DFT results

Task: estimate the r2SCAN+rVV10 result for CH3 adsorbed on β-Si3N4(0001) with 6.0 NH2 and 6.0 NH per nm² (coverage 0.67 per nm², intact) (remark: not checked against measurements).
Answer: electronic adsorption energy ΔE_ads, exothermic negative -0.15 eV

Task: estimate the LDA on r2SCAN+rVV10 geometries result for a free-standing Hf0.5Zr0.5O2 slab (parent phase: polar orthorhombic Pca21, orientation: (100), cation layers: 6) (polar axis c, Hf and Zr in alternate planes, 1×2 cell, bare, doped with 2 La for Hf and 1 O vacancy per 51 Å² cell, dopants in the second cation layer at the face with the lower vacuum level before doping) (remark: not checked against measurements).
Answer: solution energy (hexagonal La2O3 consumed, monoclinic HfO2 formed) 0.575 eV per La and vacuum-level shift on doping at the face where the level was initially higher minus that at the face where it was initially lower 0.82 eV

Task: estimate the HSE06 at r2SCAN's lattice result for a hydrogen–nitrogen defect pair (H_i–N_O) in hafnium oxide in Pca21 (charge 0, at a 3-fold site of O, C1 symmetry).
Answer: d(H···O) from the defect H to the closest acceptor it faces 2.092 Å and N–H bond length at the defect 1.019 Å

Task: estimate the r2SCAN-D4//ωB97X-D3(BJ) result for the gas-phase ion-pair formation e⁻ + SnOCl → SnCl⁺ + O⁻ + e⁻ (remark: not checked against measurements).
Answer: thermodynamic threshold (T = 0 K) 9.32 eV

Task: estimate the transition-state theory on optB88-vdW//r2SCAN+rVV10 result for the reaction Mo(NtBu)2(NMe2)2 → Mo(NtBu)(NMe2)2* + NtBu* (Mo(NtBu)2(NMe2)2 = bis(tert-butylimido)bis(dimethylamido)molybdenum) at a full inhibitor layer of butanal (bound by butanal → C4H7O* + ½ H2; 4.0 per nm²), less one molecule per cell, on clean (110) surface of tungsten (1.48 nm² cell, gas at 10 Pa) (remark: not checked against measurements; a product has no bond to the surface, and might desorb; an unconfirmed saddle; its electronic state is in doubt; the product can fall back, so it assumes a further step that takes 1 s; with estimated vibrations).
Answer: log10 of net reaction events per site per second at 150 °C, disregarding competing reactions -20.4, log10 of net reaction events per site per second at 250 °C, disregarding competing reactions -19.4 and log10 of net reaction events per site per second at 350 °C, disregarding competing reactions -19.4

Q: What does ωB97M-V//ωB97X-D3(BJ) give for the gas-phase dissociation AlH(NMe3)⁺ → AlH + NMe3⁺ (remark: not checked against measurements)?
A: The energy change on dissociation at 0 K is 2.12 eV.

Q: What does LAK on r2SCAN geometries give for a hydroxyl's H at interstitial H (charge +1) in gallium zinc oxide (amorphous, 1 Ga per 1 Zn) (remark: such values missed their lab check, which had only other elements; a learned potential made the glass; some sites include a lasting rearrangement of the glass)?
A: The mean abs(C_Q) for ²H over 7 sites is 0.211 MHz, the unsigned quadrupolar coupling C_Q of the ²H nucleus, lowest value among 7 sites is 0.116 MHz, the ²H nuclear quadrupole coupling constant C_Q (absolute value, maximum over 7 sites) is 0.287 MHz and the spread (1 s.d.) in the absolute value of the nuclear quadrupole coupling constant C_Q of ²H among 7 sites is 0.069 MHz.

Task: estimate the r2SCAN+rVV10 result for the reaction Zr* + 4 F* + Zn(C2H5)2(g) → Zr vacancy + ZrF3(C2H5)(g) + ZnF(C2H5)(g) at a top Zr atom (originally bonded to 6 F) on β-ZrF4 (-111) facet (1.80 nm² cell) (remark: this method missed its lab check on which materials etch).
Answer: energy of the overall reaction per atom removed 3.86 eV

Task: estimate the B3LYP-D4/C-PCM result for TS1 of Si-N scission by HF(aq) (silicon nitride modeled as the cluster Si(NH2)2F-NHSiH3) (2 further explicit waters, etchant at 1 mol/L, associative path; at this point: Si-F forms).
Answer: Si-N bond distance (bond to the leaving group) 1.687 Å, magnitude of the unstable-mode frequency 94 cm^-1, length of the partially formed Si-F bond 2.765 Å and bond angle between the attacking and departing groups 80 degrees

Q: What does binary-encounter-Bethe (BEB) theory on Hartree-Fock orbitals with an ωB97M-V threshold give for gaseous Rh(iPr-amd) (name: (N,N'-diisopropylacetamidinato)rhodium) (remark: not checked against measurements; Hartree-Fock's electronic state may differ from DFT's; a ground state's spin is unsure; spin-contaminated)?
A: The total electron-impact ionization cross section at 8 eV is 0.233 Å², the total electron-impact ionization cross section at 10 eV is 0.991 Å², the total electron-impact ionization cross section at 12 eV is 2.15 Å², the total electron-impact ionization cross section at 15 eV is 4.95 Å², the total electron-impact ionization cross section at 20 eV is 11.5 Å² and the total electron-impact ionization cross section at 30 eV is 21.1 Å².

Q: What does rev-vdW-DF2//r2SCAN+rVV10 give for the reaction Mo(CO)6 → Mo(CO)5* + CO* (dissociative adsorption) on bare Pt(111) (1.07 nm² cell) (remark: r2SCAN+rVV10 missed its lab check on barriers; its electronic state is in doubt)?
A: The barrier height referenced to the adsorbed state is 0.09 eV, the TS energy vs. separated reactants is -2.16 eV and the energy barrier of the reverse step is 0.97 eV.

Q: What does r²SCAN give for a fluorine–nitrogen defect pair (F_i–N_Ge) in germanium (in its lowest form at each charge)?
A: The lowest eigenvalue of the elastic dipole tensor in charge state 0 (positive for lattice expansion) is -11.2 eV, the middle principal value of the elastic dipole tensor Pij at q = 0 (positive = expands the crystal) is -10.7 eV and the maximum eigenvalue of the elastic dipole tensor Pij for q = 0 (positive = expansive) is 13.2 eV.

Q: What does HSE06 ΔSCF on r2SCAN+rVV10 geometries give for an O atom (bonded to H and O, and to Si of the surface; donating an H bond to O) of intact adsorbed H2O2 on dehydrated amorphous SiO2 with strained, exposed Si sites and 1.4 free OH/nm² (coverage 0.69 per nm²) (remark: its lab check passed, but had no case like this; one small patch, and a learned potential made the glass; the surface is metastable, as it has a lower form; less sure, as electrons probably drifted into a level that the hole pulls down)?
A: The binding energy Eb of the oxygen 1s level with respect to the vacuum level of the surface without adsorbates (calibrated to one measured line) is 541.73 eV and the O 1s CLS relative to the substrate component is 3.57 eV.

Q: What does HSE06 give for H interstitial in amorphous In-Ga-Zn-O (In:Ga:Zn = 1:1:4) (mean over sites) (remark: a learned potential made the glass; not checked against measurements; the RPA puts such levels lower in energy; some of its traps are shallow in r2SCAN, and may ionise in a larger cell)?
A: The E_CBM - E(+/-) is -0.59 eV and the +1/-1 defect level depth below the conduction band edge (positive = below EC), after any hop to a lower-energy site in each charge state is -0.61 eV.

Q: What does harmonic transition-state theory on rev-vdW-DF2 give for the AlH(CH3)2* + TiCl4* → AlH(CH3)2Cl* + TiCl3* step on the (110) surface of Al3Ti with Al termination (remark: this method missed its lab check on barriers; the program warned about an electronic state)?
A: The log10 of the forward rate constant in site⁻¹ s⁻¹ at 200 °C and unit coverages is 8.5, the log10 of the forward rate constant in site⁻¹ s⁻¹ at 300 °C and unit coverages is 9.4, the log10 of the forward rate constant in site⁻¹ s⁻¹ at 400 °C and unit coverages is 10.0 and the lg(k_rev/s⁻¹) at 300 °C, site-normalised, unit coverages is 11.2.

Q: What does PBEsol ΔSCF on r2SCAN+rVV10 geometries give for a surface O atom (bonded to H and 2 Al, and to C of the adsorbate; donating 2 H bonds to O; level with the adsorbate-free surface's top heavy atom) beside intact adsorbed CH2 on hydroxylated α-Al2O3(0001), with 15.3 bridging OH per nm² (coverage 0.73 per nm²) (remark: at best metastable, as a reacted form is lower)?
A: The binding energy Eb of the oxygen 1s level with respect to the vacuum level of the surface without adsorbates (calibrated to one measured line) is 537.25 eV and the O 1s CLS relative to the substrate component is 2.91 eV.

Task: estimate the harmonic transition-state theory on optB88-vdW//rev-vdW-DF2 result for the reaction SiIN(CH3)2* → SiN(CH3)2* + I* on Si-terminated TaSi2(10-12) (remark: the same calculation in rev-vdW-DF2 missed its lab check on barriers; the surface itself rearranges).
Answer: lg(k_rev/s⁻¹) at 300 °C, site-normalised, unit coverages 4.8

Q: What does HSE06-D3(BJ)//r2SCAN+rVV10 give for the reaction Ga(C2H5)* + F* + C2H6(g) → Ga(C2H5)2* + HF(g) at a top Ga atom (originally bonded to 3 F and 2 O) on β-Ga2O3(010) slab with a fluorinated surface holding 11.6 F per nm² (1.37 nm² cell) (remark: not checked against measurements; a state may be metastable; the surface is metastable, as it has a lower form)?
A: The reaction energy of ligand uptake is 1.90 eV.

Task: estimate the LDA result for polar Pca2₁ Hf0.5Zr0.5O2 with cation-site fractions of 12.5% Ga and 12.5% Nb (stress-free, one quasi-random Hf12Zr12Ga4Nb4O64 cell) (remark: not checked against measurements; uncertain, as one strain is very soft).
Answer: Hill bulk modulus, BH 194 GPa and Hill-averaged shear modulus 96 GPa

Task: estimate the r²SCAN result for C at the Σ13 (320)[001] symmetric tilt grain boundary in fcc Cu (one solute atom per 0.69 nm²) (remark: only its sign was checked against measurements).
Answer: change in Griffith work of interfacial separation per solute atom (Rice-Wang, negative if embrittling), solute at the energetically preferred site on either fracture surface -0.04 eV and solute-induced change in work of separation, with the solute at its most stable site on either fracture surface -0.01 J/m2

Task: estimate the ωB97M-V/SMD//B3LYP-D4 result for the second intermediate in the aqueous cleavage of the Ge-N bond of Ge(OH)3-NHGe(OH)3 (a cluster model of the oxidised surface of a nitride of Ge) by OH⁻ (3 further explicit waters, etchant at 1 mol/L, associative path; at this point: adduct).
Answer: Wiberg bond index of the Ge–N bond to the leaving group 0.43, q_IAO(central Ge) 1.69 e and charge of the departing N atom in the intrinsic atomic orbital basis -0.90 e

Q: What does DD-r2SCAN give for an oxygen vacancy (V_O) in baddeleyite (zirconia) (in its lowest form at each charge) (remark: not checked against measurements)?
A: The algebraically smallest eigenvalue of Pij, the elastic dipole tensor, in the +2 charge state with EF at the valence-band edge (positive if the crystal expands) is -5.7 eV, the middle eigenvalue of the elastic dipole tensor, charge state +2, EF at the valence band maximum (positive for lattice expansion) is 1.8 eV and the highest principal component of the elastic dipole tensor, P_max (charge state +2, Fermi level at the valence band maximum, positive for expansion of the host) is 4.5 eV.

Q: What does r2SCAN+rVV10 give for the reaction Si-H + H2O → Si-OH + H2 of one molecule with one Si-H bond in hydrogenated amorphous silicon carbonitride (SiCN:H) with 39% H (modelled as Si36N22C28H54) (at one 1.49 Å bond picked as typical, with the attacked Si bonded to 1 H, 1 N and 2 C, and the leaving H to 1 Si, with the molecule beside it, before it reacts) (remark: the glass is a bond-switching model)?
A: The Si···H separation of the attacked centre and the leaving atom is 1.49 Å, the distance between the attacked Si and the O of the molecule is 5.80 Å, the distance of the transferred hydrogen atom from the molecule's oxygen atom is 0.98 Å and the d(H_leaving–H_transferred) is 6.46 Å.

Q: What does ωB97X-D3(BJ) give for gaseous B(OMe)2⁺ (singlet, cation of: dimethoxoboron)?
A: The center-to-ligand B-O separation is 1.250 Å and the ∠O–B–O is 180 degrees.

Q: What does r2SCAN+rVV10 give for the reaction Hf* + F* + HCOOH(g) → Hf(HCOO)* + HF(g) at a top Hf atom (originally bonded to 6 F) on HfF4(100) (1.52 nm² cell) (remark: not checked against measurements)?
A: The reaction energy of ligand uptake is -0.53 eV.

Q: What does harmonic transition-state theory on RPBE//rev-vdW-DF2 give for Al(CH<sub>3</sub>CH(CH<sub>2</sub>)CH<sub>3</sub>)2(Cp)* → Al(CH<sub>3</sub>CH(CH<sub>2</sub>)CH<sub>3</sub>)(Cp)* + CH<sub>3</sub>CH(CH<sub>2</sub>)CH<sub>3</sub>* on the Al/Sc-terminated Al<sub>3</sub>Sc(111) surface?
A: The lg(k_rev/s⁻¹) at 300 °C, site-normalised, unit coverages is 4.7 and the log10 of the reactive uptake coefficient per gas-surface collision at T = 300 °C is -16.0.

Task: estimate the r2SCAN+rVV10//rev-vdW-DF2 result for splitting of chemisorbed SiClF3 into adsorbed SiF3 and a chlorine adatom on Si-terminated NbSi2(10-12) (remark: the same calculation in rev-vdW-DF2 missed its lab check).
Answer: activation energy (Ea) relative to the adsorbed reactant state 0.52 eV and transition-state energy relative to the gas-phase reactant 0.22 eV

Task: estimate the transition-state theory on rev-vdW-DF2//r2SCAN+rVV10 result for the reaction SiH2Cl2(g) → SiHCl2* + H* (dissociative adsorption) at two neighbouring atoms of a step's edge (bare Si and bare Si) on Si(001)-(2×1) with SB steps lacking rebonded edge atoms and H passivation away from the reaction site (4.73 nm² cell) (remark: r2SCAN+rVV10 missed its lab check on barriers; a spin crossing wasn't calculated).
Answer: log10 of the reaction rate per free site in s⁻¹ from the gas at 1 Torr and 400 °C 3.1, log10 of the reaction rate per free site in s⁻¹ from the gas at 1 Torr and 600 °C 2.8, log10 of the reaction rate per free site in s⁻¹ from the gas at 1 Torr and 800 °C 2.6, log10 of the reaction rate per free site in s⁻¹ from the gas at 1 Torr and 1000 °C 2.5, log10[k(400 °C)/s⁻¹], starting from the adsorbed state 11.6 and log10[k(600 °C)/s⁻¹], starting from the adsorbed state 11.6

Q: What does HSE06 give for chlorine substituting for oxygen in amorphous indium gallium zinc oxide (In:Ga:Zn = 1:4:1) (at an O site originally bonded to Ga at 1.91 Å, Zn at 1.92 Å, In at 2.44 Å) (remark: a learned potential made the glass; not checked against measurements; one site in one model)?
A: The O-vacancy filling reaction energy vs. ½Cl2 (q_empty = 0, q_filled = +1, EF at CBM, favorable below zero) is -2.36 eV and the O-vacancy filling reaction energy vs. ½Cl2 (q_empty = +2, q_filled = +1, EF at CBM, favorable below zero) is -2.11 eV.

Task: estimate the r2SCAN+rVV10 result for polar orthorhombic ZrO2 with Ti substituting for 3.12% of the cations (stress-free, one quasi-random Zr31TiO64 cell, single domain, axis 1 the long one and 3 along the polarization as counted from fluorite).
Answer: clamped-ion piezoelectric stress constant e33 0.67 C m⁻², ionic contribution to the piezoelectric coefficient e33 -2.54 C m⁻² and clamped-ion component C33 of the elastic tensor 424 GPa

Task: estimate the ωB97M-V//ωB97X-D3(BJ) result for the pre-reaction complex of the gas-phase protolysis AlCl3 + HI → AlCl2I + HCl (singlet) (remark: not checked against measurements).
Answer: enthalpy relative to the separated reactants at 298 K -32.6 kJ/mol

Task: estimate the rev-vdW-DF2 result for solid Zn(C19H27N2)(Me) (C19H27N2 has SMILES c1ccc([N-]C2CCCCC2)c(=NC2CCCCC2)cc1) (molecular crystal, space group P-1, 4 formula units per primitive cell).
Answer: calculated density 1.326 g/cm³